compound, system, theory, remark, result
hydroxylated anatase TiO2(001) at a terminal OH coverage of 4.7 nm⁻², "surface Ti atom (bonded to 6 O; 1.5 Å below the adsorbate-free surface's top heavy atom) beside intact adsorbed trisilylamine, coverage 0.78 × 10¹⁴ cm⁻²", HSE06 ΔSCF on r2SCAN+rVV10 geometries, "its lab check passed, but had no case like this; the real surface's full reconstruction is left out; less sure, as electrons probably drifted into a level that the hole pulls down; less sure for a transition metal in a compound", XPS chemical shift of Ti 2p3/2 from the substrate component -0.23 eV
clean C54 TiSi2(001) surface, "surface Ti atom (bonded to 6 Si, and to O of the adsorbate; 0.1 Å below the adsorbate-free surface's top heavy atom) beside reacted Mo(CO)6 (split into C6MoO5 (on Si and Ti) and O (on Si and Ti)), coverage 0.64 × 10¹⁴ cm⁻²", r2SCAN ΔSCF on r2SCAN+rVV10 geometries, "its lab check passed, but had no case like this; the thin slab distorts; the surface is metastable, as it has a lower form; other products may be lower", XPS chemical shift of Ti 2p3/2 from the substrate component 0.42 eV; initial-state part of BE(Ti 2p3/2) − BE(substrate Ti 2p3/2) 0.80 eV; core-hole screening contribution to the Ti 2p3/2 BE shift relative to the substrate signal -0.38 eV
bare (100) face of TiN, "surface Ti atom (bonded to 5 N, and to O of the adsorbate; 0.1 Å below the adsorbate-free surface's top heavy atom; one of 4 alike) beside the adsorbed product of the step W(CO)6 → W(CO)5* + CO*, coverage 0.86 × 10¹⁴ cm⁻²", PBEsol ΔSCF on r2SCAN+rVV10 geometries, "its lab check passed, but had no case like this; the program warned about the relaxation's electronic state; the product may have lower forms", XPS chemical shift of Ti 2p3/2 from the substrate component 0.19 eV